DFT results

Calculations on gaseous Ni(acac)2 (10 Pa in 100 Pa of N2, acac: acetylacetonate) with unimolecular rate theory on CCSD(T)//PBE0-D3(BJ) (remark: the same calculation in ωB97M-V missed its lab check on main-group rates; the fastest channel needs a change of spin, so may be far slower; a ground state's spin is unsure) yield a log10 of the upper-bound overall first-order rate of one-step unimolecular decomposition in s⁻¹ at 100 °C of -19.5, a log10 of the upper-bound overall first-order rate of one-step unimolecular decomposition in s⁻¹ at 200 °C of -10.5, a log10 of the upper-bound overall first-order rate of one-step unimolecular decomposition in s⁻¹ at 300 °C of -4.7, a log10 of the upper-bound overall first-order rate of one-step unimolecular decomposition in s⁻¹ at 400 °C of -0.6 and a temperature for an upper-limit total one-step unimolecular decomposition rate of 0.01 s⁻¹ of 365 °C.
With unimolecular rate theory on ωB97M(2)//PBE0-D3(BJ), we obtain for gaseous NiO (10 Pa in 100 Pa of N2) (remark: the same calculation in ωB97M-V missed its lab check on main-group rates; a ground state's spin is unsure) a log10 of the upper-bound overall first-order rate of one-step unimolecular decomposition in s⁻¹ at 100 °C of -53.7, a log10 of the upper-bound overall first-order rate of one-step unimolecular decomposition in s⁻¹ at 200 °C of -41.0, a log10 of the upper-bound overall first-order rate of one-step unimolecular decomposition in s⁻¹ at 300 °C of -32.6 and a log10 of the upper-bound overall first-order rate of one-step unimolecular decomposition in s⁻¹ at 400 °C of -26.8.
With unimolecular rate theory on ωB97M(2)//PBE0-D3(BJ), we obtain for gaseous Al(CH3)F2 (10 Pa in 100 Pa of N2) (remark: the same calculation in ωB97M-V missed its lab check on main-group rates) a log10 of the upper-bound overall first-order rate of one-step unimolecular decomposition in s⁻¹ at 100 °C of -32.1, a log10 of the upper-bound overall first-order rate of one-step unimolecular decomposition in s⁻¹ at 200 °C of -21.6, a log10 of the upper-bound overall first-order rate of one-step unimolecular decomposition in s⁻¹ at 300 °C of -15.0, a log10 of the upper-bound overall first-order rate of one-step unimolecular decomposition in s⁻¹ at 400 °C of -10.4 and a temperature for an upper-limit total one-step unimolecular decomposition rate of 0.01 s⁻¹ of 755 °C.
With unimolecular rate theory on PBE0-D3(BJ), we obtain for gaseous C2H2 (10 Pa in 100 Pa of N2) (remark: the same calculation in ωB97M-V missed its lab check on main-group rates; faster routes may be missing) a log10 of the upper-bound overall first-order rate of one-step unimolecular decomposition in s⁻¹ at 100 °C of -63.4, a log10 of the upper-bound overall first-order rate of one-step unimolecular decomposition in s⁻¹ at 200 °C of -47.3, a log10 of the upper-bound overall first-order rate of one-step unimolecular decomposition in s⁻¹ at 300 °C of -36.9 and a log10 of the upper-bound overall first-order rate of one-step unimolecular decomposition in s⁻¹ at 400 °C of -29.5.
With unimolecular rate theory on ωB97M(2)//PBE0-D3(BJ), we obtain for gaseous cyclo[C(CH(CH3)2)CH2CH2CH(CH3)CH2CH] (10 Pa in 100 Pa of N2) (remark: the same calculation in ωB97M-V missed its lab check on main-group rates; faster routes may be missing) a log10 of the upper-bound overall first-order rate of one-step unimolecular decomposition in s⁻¹ at 100 °C of -24.4, a log10 of the upper-bound overall first-order rate of one-step unimolecular decomposition in s⁻¹ at 200 °C of -15.8, a log10 of the upper-bound overall first-order rate of one-step unimolecular decomposition in s⁻¹ at 300 °C of -9.7, a log10 of the upper-bound overall first-order rate of one-step unimolecular decomposition in s⁻¹ at 400 °C of -5.4 and a temperature for an upper-limit total one-step unimolecular decomposition rate of 0.01 s⁻¹ of 505 °C.
With unimolecular rate theory on ωB97M(2)//PBE0-D3(BJ), we obtain for gaseous tmeda (10 Pa in 100 Pa of N2, tmeda: tetramethylethylenediamine) (remark: the same calculation in ωB97M-V missed its lab check on main-group rates) a log10 of the upper-bound overall first-order rate of one-step unimolecular decomposition in s⁻¹ at 100 °C of -21.5, a log10 of the upper-bound overall first-order rate of one-step unimolecular decomposition in s⁻¹ at 200 °C of -12.5, a log10 of the upper-bound overall first-order rate of one-step unimolecular decomposition in s⁻¹ at 300 °C of -6.6, a log10 of the upper-bound overall first-order rate of one-step unimolecular decomposition in s⁻¹ at 400 °C of -2.4 and a temperature for an upper-limit total one-step unimolecular decomposition rate of 0.01 s⁻¹ of 415 °C.
With unimolecular rate theory on CCSD(T)//PBE0-D3(BJ), we obtain for gaseous SiF2 (10 Pa in 100 Pa of N2) (remark: the same calculation in ωB97M-V missed its lab check on main-group rates) a log10 of the upper-bound overall first-order rate of one-step unimolecular decomposition in s⁻¹ at 100 °C of -79.0, a log10 of the upper-bound overall first-order rate of one-step unimolecular decomposition in s⁻¹ at 200 °C of -60.2, a log10 of the upper-bound overall first-order rate of one-step unimolecular decomposition in s⁻¹ at 300 °C of -48.0 and a log10 of the upper-bound overall first-order rate of one-step unimolecular decomposition in s⁻¹ at 400 °C of -39.5.
Calculations on gaseous WCl5 (10 Pa in 100 Pa of N2) with unimolecular rate theory on r2SCAN-D4//PBE0-D3(BJ) (remark: the same calculation in ωB97M-V missed its lab check on main-group rates; spin-orbit coupling is treated only roughly) yield a log10 of the upper-bound overall first-order rate of one-step unimolecular decomposition in s⁻¹ at 100 °C of -22.4, a log10 of the upper-bound overall first-order rate of one-step unimolecular decomposition in s⁻¹ at 200 °C of -14.1, a log10 of the upper-bound overall first-order rate of one-step unimolecular decomposition in s⁻¹ at 300 °C of -8.8, a log10 of the upper-bound overall first-order rate of one-step unimolecular decomposition in s⁻¹ at 400 °C of -5.2 and a temperature for an upper-limit total one-step unimolecular decomposition rate of 0.01 s⁻¹ of 530 °C.
Calculations on gaseous cyclo[CH(CH3)CH2CH2CH2CH2CH2] (10 Pa in 100 Pa of N2) with unimolecular rate theory on r2SCAN-D4//PBE0-D3(BJ) (remark: the same calculation in ωB97M-V missed its lab check on main-group rates; faster routes may be missing) yield a log10 of the upper-bound overall first-order rate of one-step unimolecular decomposition in s⁻¹ at 100 °C of -27.3, a log10 of the upper-bound overall first-order rate of one-step unimolecular decomposition in s⁻¹ at 200 °C of -17.4, a log10 of the upper-bound overall first-order rate of one-step unimolecular decomposition in s⁻¹ at 300 °C of -11.0, a log10 of the upper-bound overall first-order rate of one-step unimolecular decomposition in s⁻¹ at 400 °C of -6.4 and a temperature for an upper-limit total one-step unimolecular decomposition rate of 0.01 s⁻¹ of 540 °C.
Calculations on gaseous PtF3 (10 Pa in 100 Pa of N2) with unimolecular rate theory on ωB97M-V//PBE0-D3(BJ) (remark: this method missed its lab check on main-group rates; spin-orbit coupling is treated only roughly) yield a log10 of the upper-bound overall first-order rate of one-step unimolecular decomposition in s⁻¹ at 100 °C of -18.1, a log10 of the upper-bound overall first-order rate of one-step unimolecular decomposition in s⁻¹ at 200 °C of -11.9, a log10 of the upper-bound overall first-order rate of one-step unimolecular decomposition in s⁻¹ at 300 °C of -7.9, a log10 of the upper-bound overall first-order rate of one-step unimolecular decomposition in s⁻¹ at 400 °C of -5.2 and a temperature for an upper-limit total one-step unimolecular decomposition rate of 0.01 s⁻¹ of 575 °C.
With unimolecular rate theory on CCSD(T)//PBE0-D3(BJ), we obtain for gaseous Ti(CH3)2Cp2 (10 Pa in 100 Pa of N2) (remark: the same calculation in ωB97M-V missed its lab check on main-group rates) a log10 of the upper-bound overall first-order rate of one-step unimolecular decomposition in s⁻¹ at 100 °C of -3.8, a log10 of the upper-bound overall first-order rate of one-step unimolecular decomposition in s⁻¹ at 200 °C of -0.4, a log10 of the upper-bound overall first-order rate of one-step unimolecular decomposition in s⁻¹ at 300 °C of 2.2, a log10 of the upper-bound overall first-order rate of one-step unimolecular decomposition in s⁻¹ at 400 °C of 4.4 and a temperature for an upper-limit total one-step unimolecular decomposition rate of 0.01 s⁻¹ of 145 °C.
Calculations on gaseous CH3CHCO (10 Pa in 100 Pa of N2) with unimolecular rate theory on ωB97M-V//PBE0-D3(BJ) (remark: this method missed its lab check on main-group rates; faster routes may be missing; the fastest channel needs a change of spin, so may be far slower) yield a log10 of the upper-bound overall first-order rate of one-step unimolecular decomposition in s⁻¹ at 100 °C of -25.7, a log10 of the upper-bound overall first-order rate of one-step unimolecular decomposition in s⁻¹ at 200 °C of -16.9, a log10 of the upper-bound overall first-order rate of one-step unimolecular decomposition in s⁻¹ at 300 °C of -11.2, a log10 of the upper-bound overall first-order rate of one-step unimolecular decomposition in s⁻¹ at 400 °C of -7.3 and a temperature for an upper-limit total one-step unimolecular decomposition rate of 0.01 s⁻¹ of 625 °C.
With unimolecular rate theory on ωB97M-V//PBE0-D3(BJ), we obtain for gaseous Al(CH3)BrCl (10 Pa in 100 Pa of N2) (remark: this method missed its lab check on main-group rates) a log10 of the upper-bound overall first-order rate of one-step unimolecular decomposition in s⁻¹ at 100 °C of -31.8, a log10 of the upper-bound overall first-order rate of one-step unimolecular decomposition in s⁻¹ at 200 °C of -21.4, a log10 of the upper-bound overall first-order rate of one-step unimolecular decomposition in s⁻¹ at 300 °C of -14.7, a log10 of the upper-bound overall first-order rate of one-step unimolecular decomposition in s⁻¹ at 400 °C of -10.2 and a temperature for an upper-limit total one-step unimolecular decomposition rate of 0.01 s⁻¹ of 745 °C.
With unimolecular rate theory on ωB97M(2)//PBE0-D3(BJ), we obtain for gaseous TaI5 (10 Pa in 100 Pa of N2) (remark: the same calculation in ωB97M-V missed its lab check on main-group rates) a log10 of the upper-bound overall first-order rate of one-step unimolecular decomposition in s⁻¹ at 100 °C of -9.1, a log10 of the upper-bound overall first-order rate of one-step unimolecular decomposition in s⁻¹ at 200 °C of -3.8, a log10 of the upper-bound overall first-order rate of one-step unimolecular decomposition in s⁻¹ at 300 °C of -0.7, a log10 of the upper-bound overall first-order rate of one-step unimolecular decomposition in s⁻¹ at 400 °C of 1.2 and a temperature for an upper-limit total one-step unimolecular decomposition rate of 0.01 s⁻¹ of 255 °C.
With unimolecular rate theory on PBE0-D3(BJ), we obtain for gaseous TaBr5 (10 Pa in 100 Pa of N2) (remark: the same calculation in ωB97M-V missed its lab check on main-group rates) a log10 of the upper-bound overall first-order rate of one-step unimolecular decomposition in s⁻¹ at 100 °C of -21.1, a log10 of the upper-bound overall first-order rate of one-step unimolecular decomposition in s⁻¹ at 200 °C of -13.0, a log10 of the upper-bound overall first-order rate of one-step unimolecular decomposition in s⁻¹ at 300 °C of -7.9, a log10 of the upper-bound overall first-order rate of one-step unimolecular decomposition in s⁻¹ at 400 °C of -4.4 and a temperature for an upper-limit total one-step unimolecular decomposition rate of 0.01 s⁻¹ of 500 °C.
Calculations on gaseous CH3OH (10 Pa in 100 Pa of N2) with unimolecular rate theory on r2SCAN-D4//PBE0-D3(BJ) (remark: the same calculation in ωB97M-V missed its lab check on main-group rates) yield a log10 of the upper-bound overall first-order rate of one-step unimolecular decomposition in s⁻¹ at 100 °C of -34.8, a log10 of the upper-bound overall first-order rate of one-step unimolecular decomposition in s⁻¹ at 200 °C of -24.5, a log10 of the upper-bound overall first-order rate of one-step unimolecular decomposition in s⁻¹ at 300 °C of -17.9 and a log10 of the upper-bound overall first-order rate of one-step unimolecular decomposition in s⁻¹ at 400 °C of -13.2.
With unimolecular rate theory on CCSD(T)//PBE0-D3(BJ), we obtain for gaseous WO2Cl (10 Pa in 100 Pa of N2) (remark: the same calculation in ωB97M-V missed its lab check on main-group rates) a log10 of the upper-bound overall first-order rate of one-step unimolecular decomposition in s⁻¹ at 100 °C of -48.7, a log10 of the upper-bound overall first-order rate of one-step unimolecular decomposition in s⁻¹ at 200 °C of -35.7, a log10 of the upper-bound overall first-order rate of one-step unimolecular decomposition in s⁻¹ at 300 °C of -27.3 and a log10 of the upper-bound overall first-order rate of one-step unimolecular decomposition in s⁻¹ at 400 °C of -21.5.
Calculations on gaseous N2H4 (10 Pa in 100 Pa of N2) with unimolecular rate theory on ωB97M(2)//PBE0-D3(BJ) (remark: the same calculation in ωB97M-V missed its lab check on main-group rates; faster routes may be missing) yield a log10 of the upper-bound overall first-order rate of one-step unimolecular decomposition in s⁻¹ at 100 °C of -24.8, a log10 of the upper-bound overall first-order rate of one-step unimolecular decomposition in s⁻¹ at 200 °C of -16.8, a log10 of the upper-bound overall first-order rate of one-step unimolecular decomposition in s⁻¹ at 300 °C of -11.7, a log10 of the upper-bound overall first-order rate of one-step unimolecular decomposition in s⁻¹ at 400 °C of -8.1 and a temperature for an upper-limit total one-step unimolecular decomposition rate of 0.01 s⁻¹ of 695 °C.
With unimolecular rate theory on ωB97M-V//PBE0-D3(BJ), we obtain for gaseous cyclo[C(CH2CH3)(SiH3)CHCHCHCH] (10 Pa in 100 Pa of N2) (remark: this method missed its lab check on main-group rates; faster routes may be missing) a log10 of the upper-bound overall first-order rate of one-step unimolecular decomposition in s⁻¹ at 100 °C of -20.0, a log10 of the upper-bound overall first-order rate of one-step unimolecular decomposition in s⁻¹ at 200 °C of -11.5, a log10 of the upper-bound overall first-order rate of one-step unimolecular decomposition in s⁻¹ at 300 °C of -5.9, a log10 of the upper-bound overall first-order rate of one-step unimolecular decomposition in s⁻¹ at 400 °C of -1.9 and a temperature for an upper-limit total one-step unimolecular decomposition rate of 0.01 s⁻¹ of 395 °C.
Calculations on gaseous Ru(dmbd)(CO)3 (10 Pa in 100 Pa of N2, dmbd: 2,3-dimethylbutadiene) with unimolecular rate theory on ωB97M(2)//PBE0-D3(BJ) (remark: the same calculation in ωB97M-V missed its lab check on main-group rates) yield a log10 of the upper-bound overall first-order rate of one-step unimolecular decomposition in s⁻¹ at 100 °C of -6.2, a log10 of the upper-bound overall first-order rate of one-step unimolecular decomposition in s⁻¹ at 200 °C of -1.0, a log10 of the upper-bound overall first-order rate of one-step unimolecular decomposition in s⁻¹ at 300 °C of 2.4, a log10 of the upper-bound overall first-order rate of one-step unimolecular decomposition in s⁻¹ at 400 °C of 4.8 and a temperature for an upper-limit total one-step unimolecular decomposition rate of 0.01 s⁻¹ of 175 °C.
Calculations on gaseous WF3 (10 Pa in 100 Pa of N2) with unimolecular rate theory on r2SCAN-D4//PBE0-D3(BJ) (remark: the same calculation in ωB97M-V missed its lab check on main-group rates; the program warned about an electronic state; spin-orbit coupling is treated only roughly; a ground state's spin is unsure) yield a log10 of the upper-bound overall first-order rate of one-step unimolecular decomposition in s⁻¹ at 100 °C of -65.5, a log10 of the upper-bound overall first-order rate of one-step unimolecular decomposition in s⁻¹ at 200 °C of -48.8, a log10 of the upper-bound overall first-order rate of one-step unimolecular decomposition in s⁻¹ at 300 °C of -38.0 and a log10 of the upper-bound overall first-order rate of one-step unimolecular decomposition in s⁻¹ at 400 °C of -30.5.
Calculations on gaseous TiBr4 (10 Pa in 100 Pa of N2) with unimolecular rate theory on PBE0-D3(BJ) (remark: the same calculation in ωB97M-V missed its lab check on main-group rates) yield a log10 of the upper-bound overall first-order rate of one-step unimolecular decomposition in s⁻¹ at 100 °C of -25.3, a log10 of the upper-bound overall first-order rate of one-step unimolecular decomposition in s⁻¹ at 200 °C of -16.9, a log10 of the upper-bound overall first-order rate of one-step unimolecular decomposition in s⁻¹ at 300 °C of -11.6, a log10 of the upper-bound overall first-order rate of one-step unimolecular decomposition in s⁻¹ at 400 °C of -7.9 and a temperature for an upper-limit total one-step unimolecular decomposition rate of 0.01 s⁻¹ of 690 °C.
Calculations on gaseous CH3N(CH3)CH2CH2NCH2 (10 Pa in 100 Pa of N2) with unimolecular rate theory on CCSD(T)//PBE0-D3(BJ) (remark: the same calculation in ωB97M-V missed its lab check on main-group rates; faster routes may be missing) yield a log10 of the upper-bound overall first-order rate of one-step unimolecular decomposition in s⁻¹ at 100 °C of -19.5, a log10 of the upper-bound overall first-order rate of one-step unimolecular decomposition in s⁻¹ at 200 °C of -11.8, a log10 of the upper-bound overall first-order rate of one-step unimolecular decomposition in s⁻¹ at 300 °C of -6.3, a log10 of the upper-bound overall first-order rate of one-step unimolecular decomposition in s⁻¹ at 400 °C of -2.3 and a temperature for an upper-limit total one-step unimolecular decomposition rate of 0.01 s⁻¹ of 410 °C.
Calculations on gaseous CH3C(CH2)CCH (10 Pa in 100 Pa of N2) with unimolecular rate theory on CCSD(T)//PBE0-D3(BJ) (remark: the same calculation in ωB97M-V missed its lab check on main-group rates; faster routes may be missing) yield a log10 of the upper-bound overall first-order rate of one-step unimolecular decomposition in s⁻¹ at 100 °C of -34.8, a log10 of the upper-bound overall first-order rate of one-step unimolecular decomposition in s⁻¹ at 200 °C of -23.4, a log10 of the upper-bound overall first-order rate of one-step unimolecular decomposition in s⁻¹ at 300 °C of -16.0, a log10 of the upper-bound overall first-order rate of one-step unimolecular decomposition in s⁻¹ at 400 °C of -10.8 and a temperature for an upper-limit total one-step unimolecular decomposition rate of 0.01 s⁻¹ of 685 °C.
Calculations on gaseous F2 (10 Pa in 100 Pa of N2) with unimolecular rate theory on CCSD(T)//PBE0-D3(BJ) (remark: the same calculation in ωB97M-V missed its lab check on main-group rates) yield a log10 of the upper-bound overall first-order rate of one-step unimolecular decomposition in s⁻¹ at 100 °C of -12.9, a log10 of the upper-bound overall first-order rate of one-step unimolecular decomposition in s⁻¹ at 200 °C of -8.7, a log10 of the upper-bound overall first-order rate of one-step unimolecular decomposition in s⁻¹ at 300 °C of -6.0, a log10 of the upper-bound overall first-order rate of one-step unimolecular decomposition in s⁻¹ at 400 °C of -4.2 and a temperature for an upper-limit total one-step unimolecular decomposition rate of 0.01 s⁻¹ of 565 °C.
Calculations on gaseous Rh(acac)(cod) (10 Pa in 100 Pa of N2, acac: acetylacetonate, cod: 1,5-cyclooctadiene) with unimolecular rate theory on PBE0-D3(BJ) (remark: the same calculation in ωB97M-V missed its lab check on main-group rates; faster routes may be missing) yield a log10 of the upper-bound overall first-order rate of one-step unimolecular decomposition in s⁻¹ at 100 °C of -21.2, a log10 of the upper-bound overall first-order rate of one-step unimolecular decomposition in s⁻¹ at 200 °C of -12.1, a log10 of the upper-bound overall first-order rate of one-step unimolecular decomposition in s⁻¹ at 300 °C of -6.2, a log10 of the upper-bound overall first-order rate of one-step unimolecular decomposition in s⁻¹ at 400 °C of -2.1 and a temperature for an upper-limit total one-step unimolecular decomposition rate of 0.01 s⁻¹ of 400 °C.
Calculations on gaseous CH3NCCH2 (10 Pa in 100 Pa of N2) with unimolecular rate theory on ωB97M-V//PBE0-D3(BJ) (remark: this method missed its lab check on main-group rates; faster routes may be missing) yield a log10 of the upper-bound overall first-order rate of one-step unimolecular decomposition in s⁻¹ at 100 °C of -14.7, a log10 of the upper-bound overall first-order rate of one-step unimolecular decomposition in s⁻¹ at 200 °C of -8.4, a log10 of the upper-bound overall first-order rate of one-step unimolecular decomposition in s⁻¹ at 300 °C of -4.4, a log10 of the upper-bound overall first-order rate of one-step unimolecular decomposition in s⁻¹ at 400 °C of -1.7 and a temperature for an upper-limit total one-step unimolecular decomposition rate of 0.01 s⁻¹ of 385 °C.
Calculations on gaseous BF3 (10 Pa in 100 Pa of N2) with unimolecular rate theory on r2SCAN-D4//PBE0-D3(BJ) (remark: the same calculation in ωB97M-V missed its lab check on main-group rates) yield a log10 of the upper-bound overall first-order rate of one-step unimolecular decomposition in s⁻¹ at 100 °C of -82.7, a log10 of the upper-bound overall first-order rate of one-step unimolecular decomposition in s⁻¹ at 200 °C of -62.4, a log10 of the upper-bound overall first-order rate of one-step unimolecular decomposition in s⁻¹ at 300 °C of -49.3 and a log10 of the upper-bound overall first-order rate of one-step unimolecular decomposition in s⁻¹ at 400 °C of -40.1.
With unimolecular rate theory on ωB97M(2)//PBE0-D3(BJ), we obtain for gaseous C6H6 (10 Pa in 100 Pa of N2) (remark: the same calculation in ωB97M-V missed its lab check on main-group rates; faster routes may be missing) a log10 of the upper-bound overall first-order rate of one-step unimolecular decomposition in s⁻¹ at 100 °C of -48.8, a log10 of the upper-bound overall first-order rate of one-step unimolecular decomposition in s⁻¹ at 200 °C of -34.7, a log10 of the upper-bound overall first-order rate of one-step unimolecular decomposition in s⁻¹ at 300 °C of -25.6 and a log10 of the upper-bound overall first-order rate of one-step unimolecular decomposition in s⁻¹ at 400 °C of -19.1.
With unimolecular rate theory on r2SCAN-D4//PBE0-D3(BJ), we obtain for gaseous ZnCl2 (10 Pa in 100 Pa of N2) (remark: the same calculation in ωB97M-V missed its lab check on main-group rates) a log10 of the upper-bound overall first-order rate of one-step unimolecular decomposition in s⁻¹ at 100 °C of -47.6, a log10 of the upper-bound overall first-order rate of one-step unimolecular decomposition in s⁻¹ at 200 °C of -35.3, a log10 of the upper-bound overall first-order rate of one-step unimolecular decomposition in s⁻¹ at 300 °C of -27.3 and a log10 of the upper-bound overall first-order rate of one-step unimolecular decomposition in s⁻¹ at 400 °C of -21.7.
Calculations on gaseous Ni(EtCp)2 (10 Pa in 100 Pa of N2) with unimolecular rate theory on r2SCAN-D4//PBE0-D3(BJ) (remark: the same calculation in ωB97M-V missed its lab check on main-group rates) yield a log10 of the upper-bound overall first-order rate of one-step unimolecular decomposition in s⁻¹ at 100 °C of -16.1, a log10 of the upper-bound overall first-order rate of one-step unimolecular decomposition in s⁻¹ at 200 °C of -8.5, a log10 of the upper-bound overall first-order rate of one-step unimolecular decomposition in s⁻¹ at 300 °C of -4.0, a log10 of the upper-bound overall first-order rate of one-step unimolecular decomposition in s⁻¹ at 400 °C of -0.8 and a temperature for an upper-limit total one-step unimolecular decomposition rate of 0.01 s⁻¹ of 360 °C.
Calculations on gaseous Mo(N(CH3)2)4 (10 Pa in 100 Pa of N2) with unimolecular rate theory on r2SCAN-D4//PBE0-D3(BJ) (remark: the same calculation in ωB97M-V missed its lab check on main-group rates) yield a log10 of the upper-bound overall first-order rate of one-step unimolecular decomposition in s⁻¹ at 100 °C of 0.8, a log10 of the upper-bound overall first-order rate of one-step unimolecular decomposition in s⁻¹ at 200 °C of 4.9, a log10 of the upper-bound overall first-order rate of one-step unimolecular decomposition in s⁻¹ at 300 °C of 6.6, a log10 of the upper-bound overall first-order rate of one-step unimolecular decomposition in s⁻¹ at 400 °C of 6.8 and a temperature for an upper-limit total one-step unimolecular decomposition rate of 0.01 s⁻¹ of 55 °C.